First-principles data

Within r²SCAN+SOC, SrTiH4 [R-3m, No. 166] (under 6 GPa pressure) is found to have a computed band gap of 0.00 eV. TiV5Cr2 [I4/mmm, No. 139] was studied in DFT-PBEsol, where its bulk modulus equals 200 GPa. Within DFT-r2SCAN, Ba2CoAgN [P4/mmm] is found to have a density of 6.385 g/cm³, a mean distance to the nearest neighbour of 2.543 Å, a lattice constant a of 5.790 Å, a lattice constant c of 3.534 Å and a mean distance from the Ag site to its 10 nearest neighbours of 3.420 Å. Ti5Al11 [P4mm, No. 99] (+3.6% strain applied along the [110] axis) was studied in DFT-r2SCAN, where its lattice constant a equals 3.968 Å, its lattice constant c equals 16.27 Å, its density equals 3.477 g/cm³, its mean distance to the nearest neighbour equals 2.749 Å, its shortest distance from Ti to its first shell of neighbours equals 2.739 Å and its longest distance from Ti to its first shell of neighbours equals 2.937 Å. Nb3HfO8 [Pmmm] (+2% uniaxial strain along [100]) was studied in DFT-r2SCAN, where its volume equals 12.1 Å³ per atom. Within DFT-HSE06, In2GeF6 [C2/m, No. 12] is found to have a computed band gap of 3.14 eV. Within DFT-PBEsol, YRuIr [Imma, No. 74] (biaxially strained by -3.6% in the (001) plane, cell otherwise fixed) is found to have an energy relative to the unstrained cell of 69.99 meV/atom and a mean in-plane stress, positive in tension of -19.39 GPa. Within RPA@r²SCAN, carbon bisulfide [P63/mmc, No. 194] is found to have an energy relative to the Cmce structure of 1563 meV/atom. Within WC, Zn3Hg2S4Te [Imm2] (remark: doubtful: the gap is so narrow that the bands may be crossed or inverted) is found to have a computed smallest direct gap of 0.194 eV. Cd3Zn2Se3Te2 [R3m, No. 160] (under 1 GPa pressure) was studied in DFT-r2SCAN, where its volume equals 22.9 Å³ per atom. Pt4Ni5 [C2/m, No. 12] (FM state) was studied in DFT-r2SCAN (remark: doubtful: it includes the strain energy of another functional's geometry), where its formation energy equals -0.09 eV per atom. Within DD-RSH-CAM, C10H2F4O2S [P-1, No. 2] is found to have a computed band gap of 6.10 eV. Sb3As5O14 [P-1, No. 2] was studied in r²SCAN0, where its computed band gap equals 4.41 eV. Ba5Sn [P4/mmm, No. 123] was studied in DFT-PBEsol, where its formation energy equals -0.22 eV per atom. Within DFT-HSE06, MgSnSi2O7 [C2, No. 5] is found to have an onset of strong absorption (10 per μm) of 6.768 eV, a reflectance at 589 nm of 6.275 %, a refractive index at 589 nm of 1.669, an extinction coefficient at 589 nm of 0.000, a refractive index at 193 nm of 1.951 and an extinction coefficient at 193 nm of 0.070. Within DFT-r2SCAN, Ag2PbVO4 [P-6m2, No. 187] is found to have a net magnetic moment of 0.12 μB per atom. Mo2OsTe4 [P-1] was studied in PET-OMat-S (machine-learned potential), where its volume equals 26.0 Å³ per atom. Sr2Fe2CP2 [C2/m] was studied in DFT-r2SCAN, where its volume equals 17.4 Å³ per atom. CaFeCl5 [C2/c, No. 15] was studied in DFT-r2SCAN (remark: not the ground state; doubtful), where its computed band gap equals 1.12 eV. Zr2Ni12Si7 [P-3, No. 147] was studied in MACE-MPA-0 (machine-learned potential), where its bulk modulus equals 160 GPa. MgHg2ZnTe4 [R3m] (R3m order with 30% unlike pairs) was studied in DFT-r2SCAN, where its energy relative to the R3m order with 40% unlike pairs equals 0.145 meV/atom. dipotassium peroxide [Cmce, No. 64] (-1.5% strain applied along the [100] axis) was studied in DFT (LDA), where its mean electron effective mass equals 0.94 electron masses. Within DFT-HSE06, La2NSeF [C2/m, No. 12] is found to have a computed smallest direct gap of 3.319 eV. Within DFT-r2SCAN, CdZn7O8 [P3m1, No. 156] is found to have a volume of 12.4 Å³ per atom. Within SevenNet-0+D3(BJ) (machine-learned potential), Ga2SnI6 [R3, No. 146] (remark: without LO-TO splitting) is found to have a highest zone-center phonon frequency of 231 cm⁻¹. VRu3 [Pm-3m, No. 221] was studied in DFT-HSE06, where its volume equals 13.2 Å³ per atom. Hf2TiSiC4 [P3m1] (P3m1 order with 30% unlike pairs) was studied in DFT-HSE06, where its formation energy equals -0.24 eV per atom. Within mBJ, AlSr2NbO6 [P4/mmm, No. 123] is found to have a mean electron effective mass of 0.52 electron masses. Within DFT-PBEsol, Nb6Mg3Ag [Amm2] (remark: without LO-TO splitting) is found to have a highest zone-center phonon frequency of 279 cm⁻¹. CuPt [Pmma, No. 51] was studied in DFT-r2SCAN, where its formation energy equals -0.13 eV per atom. Within DFT-r2SCAN, Ba2Cu2BiAs [P-6m2, No. 187] is found to have a density of states within about 0.4 eV of the Fermi level of 0.174 states/eV per atom. Within DFT-r2SCAN, Pb3SSe2 [P-3m1] (-0.75% biaxial strain in the (0001) plane) is found to have an energy relative to the unstrained cell of 0.833 meV/atom and a mean in-plane stress, positive in tension of -0.593 GPa.